Computed values

At the HSE06 on r²SCAN geometries level, In on Si's site at the C core of the 90° Shockley partial in SiC in F-43m (Burgers vector 1/6⟨112⟩, line along ⟨110⟩, glide plane (111), core structure: glide set, with the double-period reconstruction, one defect per 12.3 Å of line) (remark: the same calculation in r2SCAN missed its lab check in Si) shows a binding energy to the dislocation (positive = attractive) at a Fermi level 0.55 eV above the VBM of 1.37 eV and a binding energy to the dislocation (positive = attractive) at a Fermi level 2.23 eV above the VBM of 1.17 eV.